r²SCAN+rVV10 predicts that PtAu2Te6 [#162] has a density of 9.80 g/cm³, an energy above competing phases of 7 meV/atom, a cohesive energy of 3.38 eV/atom and a states at Fermi level of 0.39 per eV per atom. r²SCAN+rVV10 gives Ti2NbIn [#123] a density of 6.93 g/cm³, a cohesive energy of 5.02 eV/atom and a states at Fermi level of 0.857 per eV per atom.